With r²SCAN + T-matrix and Boltzmann transport, we obtain for a Fe$_{Si}$ center in 3C-SiC (F-43m) (neutral, 1e20 defects/cm³) (remark: this method missed its lab check) a mean inverse phonon lifetime at 2 THz from defect-induced force-constant changes alone of 0.032 ns⁻¹, a mean inverse phonon lifetime at 3 THz from defect-induced force-constant changes alone of 0.17 ns⁻¹, a mean inverse phonon lifetime at 4 THz from defect-induced force-constant changes alone of 0.58 ns⁻¹, a mean inverse phonon lifetime at 6 THz from defect-induced force-constant changes alone of 3.1 ns⁻¹, a mean inverse phonon lifetime at 8 THz from defect-induced force-constant changes alone of 16 ns⁻¹ and a mean inverse phonon lifetime at 12 THz from defect-induced force-constant changes alone of 29 ns⁻¹.
With LAK on r²SCAN geometries, we obtain for an O atom (bonded to 1 In, 1 Ga and 1 Zn at 1.82 to 2.08 Å) in amorphous InGaZnO4 of low density (5.53 g/cm³) (defect-free, quenched sample 7) (remark: such values missed their lab check; a learned potential made the glass; the sign means little, as η is near 1) a C_Q (e²qQ/h) of ¹⁷O of -4.28 MHz.
Calculations on the reaction O-H* + HfCp2Cl2 → O-Hf(C5H5)2Cl* + HCl (HfCp2Cl2 = dichlorobis(cyclopentadienyl)hafnium) at a full inhibitor layer of acetylacetone (enol) (bound by Hacac + OH* → C5H7O2* + H2O; 3.3 per nm²), less one molecule per cell, on amorphous HfO2 with 6.7 OH per nm² (1.19 nm² cell, gas at 10 Pa) with transition-state theory on ωB97M-V//r²SCAN+rVV10 (remark: not checked against measurements; a higher saddle may lie on the way; a spectator ligand has slipped on or left its metal; from a constrained structure, not a true saddle; one patch of a glass that a learned potential made; the true top may be higher; with estimated vibrations) yield a log10 of the site-normalized net reaction rate in s⁻¹ at 150 °C, with competing channels neglected of -29.4, a log10 of the site-normalized net reaction rate in s⁻¹ at 250 °C, with competing channels neglected of -23.8 and a log10 of the site-normalized net reaction rate in s⁻¹ at 350 °C, with competing channels neglected of -20.0.
With r²SCAN+rVV10, we obtain for one Ru atom on suspended single-layer 1T-TiS$_{2}$ with a closest-spaced pair of V_S, one per face (where it lands, in a periodic sheet of 46 atoms) a work function on the side with the atom of 5.49 eV.
With PBE0-D3(BJ) on r²SCAN+rVV10 geometries, we obtain for the reaction Si-O + CH3OH → Si-OCH3 + H-O of one molecule with one Si-O bond in OSG network (SiCOH) of composition Si$_{27}$C$_{18}$O$_{45}$H$_{54}$ with 1.5 silicon atoms per CH3 group (lowest found in a search over such bonds) (remark: the same calculation in r2SCAN+rVV10 missed its lab check on reaction energies; the glass is a bond-switching model) an energy change on reaction, starting from the free gas and the gas-free glass (negative when favoured) of -0.51 eV.
With r²SCAN+rVV10, we obtain for a surface Ru atom (bonded to 9 Ru, and to In of the adsorbate; level with the adsorbate-free surface's top heavy atom; one of 3 alike) beside the adsorbed product of the step InMe3 → InMe2* + Me* on bare Ru(0001) (coverage 0.99 per nm²) (remark: the product may have lower forms) a lower end of the Ru–Ru bond-length range of 2.58 Å, a largest bonded Ru–Ru distance of 2.73 Å and a substrate–adsorbate bond distance d(Ru–In) of 2.78 Å.
Calculations on one Zn atom on free-standing monolayer h-BN with a single B vacancy with HSE06+rVV10 on r²SCAN+rVV10 geometries (remark: the same calculation in r2SCAN+rVV10 missed its lab check) yield an E$_{sheet}$ + E$_{free}$ atom − E$_{sheet}$+atom at the most stable site of 4.79 eV, an energy at the top of the pass-through barrier, relative to the atom far from the sheet of -4.14 eV, an energy change from an adatom on the pristine sheet to the most stable site of -4.65 eV and an energy relative to an adatom on the pristine sheet at the transition state for passing through of -4.00 eV.
Calculations on the gas-phase dissociation AlMe2(Me-amd)⁺ → AlMe(Me-amd)⁺ + CH3 (Me-amd: N,N'-dimethylacetamidinato) with ωB97M-V//ωB97X-D3(BJ) (remark: not checked against measurements) yield an energy change on dissociation at 0 K of 0.83 eV.
Calculations on the reaction Al(CH3CH(CH2)CH3)3I* + ScI2* → Al(CH3CH(CH2)CH3)2I* + Sc(CH3CH(CH2)CH3)I2* on Al/Sc-terminated Al3Sc(111) with rev-vdW-DF2 (remark: the saddle is only one stage's, and another may be higher; the barrier may be too low, as DFT didn't follow the whole path; DFT didn't follow the whole path) yield a r(Al···C) of the scissile bond in the transition structure of 3.12 Å, a length of the forming C-Sc bond in the transition state of 2.30 Å, a ν‡ (magnitude of the imaginary frequency, fixed slab) of 46 cm^-1, a transition-state net Bader charge of the adsorbate of -0.57 e and a ZPVE correction to the forward barrier height of -0.04 eV.
With ωB97M(2)//PBE0-D3(BJ), we obtain for the gas-phase reaction In(OtBu)3 + H2S → In(OtBu)2(SH) + tBuOH (remark: not checked against measurements) a ΔH$_{rxn}$ at 298 K of -49.2 kJ mol⁻¹.
Calculations on solid Ga(Me)3 (molecular crystal, space group C2/c, 8 formula units per primitive cell) with r²SCAN-D4//rev-vdW-DF2 (remark: the same calculation in rev-vdW-DF2 missed its lab check on differences between like compounds; melting and decomposition are ignored; this method overstates metal-organics' vapor pressures, on average over tenfold; a very soft mode may overstate the entropy and pressure) yield a log10(p$_{vap}$/Pa) at -125 °C of -4.3, a log10(p$_{vap}$/Pa) at -75 °C of 0.5, a log10(p$_{vap}$/Pa) at -25 °C of 3.2, a log10(p$_{vap}$/Pa) at 25 °C of 5.0 and a sublimation temperature at 1 Torr vapor pressure of 225 K.
Calculations on the gas-phase dissociation In(O)Me⁺ → InO + CH3⁺ with ωB97M-V//ωB97X-D3(BJ) (remark: not checked against measurements) yield an energy change on dissociation at 0 K of 3.49 eV.
With r²SCAN+rVV10//rev-vdW-DF2, we obtain for the NH$_{2}$* adlayer on Ni–Si-terminated NiSi(010) (cell axes b < a < c) (1.16 nm² cell) (remark: not checked against measurements; the surface itself rearranges) an average formation energy per adsorbate with respect to NH$_{3}$ and H$_{2}$ gases, 12.1 adsorbates/nm² of -0.51 eV.
Calculations on Nb on Si's site in alpha-quartz SiO2 (P3221) (charge -1, spin 1, about C2 symmetry, nucleus: O with 1 Si at 1.58 Å and 1 Nb at 1.97 Å, 1.97 Å from the atom with the most spin, mean of 2 alike) with r²SCAN on HSE06 geometries yield an electric quadrupole interaction constant eQV_zz/h of O-17 of -2.48 MHz and an integrated spin magnetization in the atom's Voronoi volume of 0.083 electrons.
Calculations on the gas-phase dissociation InEtCl2⁺ → InCl2⁺ + C2H5 with ωB97M-V//ωB97X-D3(BJ) (remark: not checked against measurements) yield an energy change on dissociation at 0 K of 1.28 eV.
With HSE, we obtain for a S$_{O}$ center in orthorhombic ordered Hf$_{0.5}$Zr$_{0.5}$O$_{2}$ (Cmmm) (on the 4j site with 2 Hf + 1 Zr neighbours at a mean 2.10 Å) (remark: the host's gap may be too narrow) a transition level (4+/0) above E$_{v}$ of 2.01 eV and a transition level (4+/0) below E$_{c}$ of 3.31 eV.